Simulation summary

RPBE run on Zr GB diffusion in fcc Cu (along the Σ3(111)[1-10] STGB) (remark: the same calculation in r2SCAN missed its lab check) finished: ΔE_seg (reference: most stable solute site in bulk Cu, negative = segregation favored) = 0.03 eV
RPBE run on Ti diffusion along the coincidence interface of Cu(111) with Ti-terminated TiN(111), matched at 4:3 surface cells, rotated by 30°, TiN strained by -2.4% and -2.4% (remark: the same calculation in r2SCAN missed its lab check; an idealized interface) finished: ΔE_seg (reference: most stable solute site in bulk Cu, negative = segregation favored) = -0.21 eV